Calculated properties

| Formula | Space group | System | Method | Result |
|---|---|---|---|---|
| hafnium titanate | Cm | N atom occupying an O lattice site (next to 1 Hf and 2 Ti), 12.5% N doping | vdW-DF2 | cell spin magnetic moment 1 Bohr magnetons; max. atomic spin moment m$_{s}$ 0.723 Bohr magnetons |
| Cu$_{2}$TlS$_{2}$ (1 0 1) surface | I4/mmm | 7.1 Å thick film | r2SCAN | average DOS within approximately ±0.2 eV of the Fermi level 0.433 states/eV per atom |